Formula; Space group; System; Functional; Remark; Result
bixbyite In2O3; -; interstitial nitrogen atom (N_{i}), charge 0, spin 1/2, about C1 symmetry, nucleus: O with 4 In at 2.13 to 2.24 Å, 2.88 Å from the atom with the most spin; r2SCAN on HSE06 geometries; in a test radical the isotropic part was over 25% off the all-electron value; "a_iso(¹⁷O) -5.82 MHz; anisotropic part b of the ¹⁷O hyperfine interaction (A∥ = a_iso + 2b) -3.43 MHz"
Al on Ni's site in amorphous Ni60Nb40; -; mean over sites; RPBE on r2SCAN geometries; "not checked against measurements; a learned potential made the glass; only 2 sites gave a value"; substitution energy with bulk Al and bulk Ni as reference states -0.17 eV
Cu(111) (bare) versus the hydroxylated monoclinic ZrO2(-111) surface (4.5 bridging OH groups per nm²); -; "initial uptake of HfCl4 after the inhibitor pyridine (100 Pa; a full layer wherever it stays), precursor gas at 10 Pa"; transition-state theory on optB88-vdW//r2SCAN+rVV10 (no better than guessing on published processes); "r2SCAN+rVV10 missed its lab check on sticking probabilities; first steps on ideal surfaces, not a film's selectivity; the limits are for a further step that takes 1 s or no time; this approach missed its lab check on selectivity; uptake on Cu(111) is rough; uptake on ZrO2 may be too high"; "log10 uptake-rate ratio, Cu(111) over ZrO2, at 150 °C (lower bound) -8.1; log10 uptake-rate ratio, Cu(111) over ZrO2, at 250 °C (lower bound) -9.6; log10 uptake-rate ratio, Cu(111) over ZrO2, at 350 °C (lower bound) -10.6; maximum log10 ratio of uptake rates, Cu(111) over ZrO2, at 150 °C (upper bound) 0.0; maximum log10 ratio of uptake rates, Cu(111) over ZrO2, at 250 °C (upper bound) 0.0; maximum log10 ratio of uptake rates, Cu(111) over ZrO2, at 350 °C (upper bound) 0.0"
gaseous AlH3; -; name: aluminium trihydride; CCSD(T)//ωB97X-D3(BJ); not checked against measurements; "EA_v 0.17 eV; adiabatic electron affinity 0.37 eV; vertical detachment energy of the anion 0.92 eV"
the gas-phase dissociative electron attachment e⁻ + WHF5 → WHF4 + F⁻; -; -; CCSD(T)//ωB97X-D3(BJ); not checked against measurements; thermodynamic threshold energy at 0 K 0.92 eV
HfZrO4; P21; As on Zr's site, an ordered alloy; DD-RSH-CAM; this method missed its lab check; "(+/−) transition level above the valence band 3.27 eV; (+/−) transition level below the conduction band 3.48 eV"
gas-phase reaction Si(CH3)3(NHSi(CH3)3) + Si(NH2)4 → Si(CH3)3(NH2) + Si(CH3)3(NHSi(NH2)3); -; "second reactant: a molecular model of an amino group; surface modeled: silicon nitride"; ωB97X-D3(BJ); -; "interatomic distance R(Si-N) of the newly created bond in the first product 1.73 Å; Si–N Mayer bond order in the first product (new bond) 1.15; Hirshfeld stockholder charge on the first product's silicon atom 0.41 e; r(Si–N) for the bond formed in the second product 1.72 Å; Mayer bond order between the newly bonded Si and N atoms in the second product 1.11; Hirshfeld charge q(Si) at the reaction site of product 2 0.47 e"
thermal ALD of IrAl on Al/Ir-terminated IrAl(110) using IrCl(CO)3 and then Al(C2H5)3; -; doses: 10 Pa for 2 s then 100 Pa for 10 s, with 5 s purges; a mean-field microkinetic model on RPBE//rev-vdW-DF2 (worse than guessing on published processes); "this model missed its lab check; growth from the precursor alone may be false; the model has no sink for the precursor's carbon, so any that stays limits growth; saturation is unsure, as dense layers rebuild the surface; self-limited growth, off the film's composition, with solid C favoured"; "net growth per cycle (GPC) of Al at 200 °C 0.00 atoms/nm²; net growth per cycle (GPC) of Ir at 200 °C 14 atoms/nm²"
gaseous HfOI⁺; -; singlet, cation of: iodooxohafnium; ωB97X-D3(BJ); -; zero-point energy 0.090 eV
low quartz (SiO2); -; platinum dopant on a silicon site (Pt_{Si}), charge +1, spin 1/2, about C2 symmetry, nucleus: Si with 4 O at 1.59 to 1.68 Å, 3.15 Å from the atom with the most spin, mean of 2 alike; PBEsol on HSE06 geometries; the ground state is unsure; atomic spin population (Voronoi partitioning) 0.001 electrons
amorphous oxide with a metal composition of In:Ga:Zn = 2:1:2; -; "O atom (neighbours Ga at 1.85 Å (which has 4 O), Zn at 1.94 Å (4 O), In at 2.31 Å (7 O), In at 2.48 Å (6 O); 2.56 Å from the defect) at interstitial H (charge 0; as H on metal; nearest metals Zn at 1.7 Å, Zn at 2.8 Å, Ga at 2.9 Å, In at 3.2 Å and In at 3.3 Å)"; HSE06 on r2SCAN geometries; "a learned potential made the glass; the structure isn't a minimum in HSE06; this form is never the stable one in HSE06"; "l = 0 component of the spin population in the atom's PAW augmentation sphere 0.004 electrons; p-orbital spin population in the atom's PAW sphere 0.087 electrons"
Ta4N3; I4/mmm, tetragonal; tungsten dopant on a tantalum site (W_{Ta}), ordered alloy, lowest of the nonequivalent lattice sites; RPBE on r2SCAN geometries; not checked against measurements; defect formation energy of dissolved W, chemical potentials fixed by bulk W and bulk Ta 1.37 eV
zinc-blende SiGe; -; manganese dopant on a silicon site (Mn_{Si}), atomically ordered alloy, net magnetization 2 μB/cell (q = +1), 3 μB/cell (q = 0); HISS; "may be a broken-symmetry spin state; such barriers missed their lab check, and real ones can be far lower"; "Marcus barrier for electron capture in charge state +1 2.40 eV; Marcus activation energy for hole capture by the defect in charge state 0 0.01 eV"
amorphous oxide with a metal composition of In:Ga:Zn = 1:2:1; -; "O atom (neighbours Ga at 1.87 Å (which has 4 O), Ga at 1.91 Å (5 O), Ga at 1.92 Å (5 O); 2.34 Å from the defect) at interstitial H (charge 0; as H on metal; nearest metals Zn at 1.7 Å, Zn at 2.6 Å, Ga at 2.9 Å, Ga at 3.2 Å and Zn at 3.3 Å)"; LAK on r2SCAN geometries; "a learned potential made the glass; the structure isn't a minimum in HSE06; this form is never the stable one in HSE06"; "contact hyperfine parameter for O-17 -30.9 MHz; smallest-magnitude principal component of the oxygen-17 hyperfine interaction -21.6 MHz; ¹⁷O hyperfine principal value (intermediate in magnitude) -21.7 MHz; ¹⁷O HFC tensor principal value of greatest magnitude -49.5 MHz"
SiF3–CH3 + OH⁻(aq) (Si–C cleavage, low-k SiCOH cluster model); -; 1 further explicit water, etchant at 1 mol/L, associative path; r2SCAN-D4/SMD//B3LYP-D4; "this method missed its lab check; the change with temperature is unreliable; with so few waters the separated reactants lie too high, so the etchant seems too reactive"; log10 of the per-bond transition state theory rate in s⁻¹ at 80 °C in 1 M etchant -6.6
beta-Si3N4; P63/m; vacancy of Si, charge -3, spin 1/2, about Cs symmetry; DD-PBE0 on HSE06 geometries; -; "net unpaired spin on all nitrogen atoms combined 0.96 electrons; net unpaired spin on all silicon atoms combined 0.03 electrons"
InGaZnO4 (amorphous, low density, 5.24 g/cm³); -; "O atom (neighbours Zn at 1.85 Å (which has 3 O), Ga at 1.90 Å (5 O), Ga at 1.95 Å (4 O); 3.53 Å from the defect) at an O vacancy (charge 0; the missing O was bonded to 1 In, 1 Ga and 1 Zn; nearest metals Ga at 1.5 Å, In at 1.9 Å, Zn at 3.0 Å, Zn at 3.4 Å and Zn at 3.7 Å)"; DFT (r2SCAN); "such values missed their lab check; a learned potential made the glass"; "¹⁷O QCC (C_Q) 5.87 MHz; η (EFG) 0.13"
rutile TiO2 with 1 Al for Ti and 1 Sb for Ti in 8 formula units; -; lowest arrangement found, stress-free, space group Imm2, the ideal rutile cell's axes a ≤ b, single domain at 0 K and fixed strain; DFT (LDA); "the same calculation in r2SCAN+rVV10 missed its lab check; functionals disagree on whether it's polar; undoped rutile TiO2 comes out much too soft"; "dielectric constant along c between fields of ±1 MV/cm 95.7; induced dipole moment per unit volume at 1 MV/cm along +c or −c, whichever is dielectrically stiffer 8.32 μC/cm²; energy storage density at 1 MV/cm in the stiffer direction along the c axis 4.02 J/cm³; field-induced polarization at 1 MV/cm along c (softer field polarity) 8.46 μC/cm²; stored energy density at 1 MV/cm along c (softer field polarity) 4.09 J/cm³"
surface-bound SiH3 on silicon-terminated Mo5Si3(110); -; -; rev-vdW-DF2; this method missed its lab check; energy of formation from SiH4(g) and H2(g) -1.31 eV
gaseous TiI⁻; -; triplet, anion of: titanium monoiodide; ωB97X-D3(BJ); -; r(Ti-I) 2.748 Å
polar orthorhombic (Pca21) HfO2; -; (011) film at +3% biaxial strain; DFT (LDA); not checked against measurements; "cell parameter a 5.338 Å; lattice constant b 4.986 Å; lattice parameter c 5.024 Å"
TiN(111) with a full monolayer of O at the next-layer N lattice sites and 1/3 ML H bonded to O; -; reaction O-H* + Ru(EtCp)(NC4H4) → O-Ru(EtCp)* + pyrrole (Ru(EtCp)(NC4H4) = (ethylcyclopentadienyl)(pyrrolyl)ruthenium), 0.93 nm² surface unit cell, gas-phase pressure of 10 Pa; transition-state theory on optB88-vdW//r2SCAN+rVV10; "r2SCAN+rVV10 missed its lab check on sticking probabilities; a higher saddle may lie on the way; an unconfirmed saddle"; "log10(net TOF / s⁻¹) at 150 °C, without competing reactions -3.9; log10(net TOF / s⁻¹) at 250 °C, without competing reactions -1.6; log10(net TOF / s⁻¹) at 350 °C, without competing reactions -1.5; log10(net TOF / s⁻¹) at 450 °C, without competing reactions -1.4"
Si(111), with one Cl on each top Si atom; -; -; HSE06+D3(BJ)//r2SCAN+rVV10; a thin slab's edges, which may be those of its other face; "valence band maximum relative to the vacuum level -6.26 eV; conduction band minimum relative to the vacuum level -4.64 eV"
Si28B6P4O75 model of BPSG with three B and two P for every 14 Si; -; reaction B-O + HF → B-F + H-O of one molecule with one B-O bond, at one 1.35 Å bond picked for a low product, with the attacked B bonded to 3 O, and the leaving O to 1 B and 1 Si at an angle of 134° to the bond, in the product; r2SCAN+rVV10; "the glass is a bond-switching model; the attacked bond doesn't fully break"; "net atomic charge on the attacked B (Bader) 2.47 e; net Bader charge on the departing O -1.53 e; q_Bader(F of the molecule) -0.86 e; AIM charge on the hydrogen atom being transferred 0.70 e"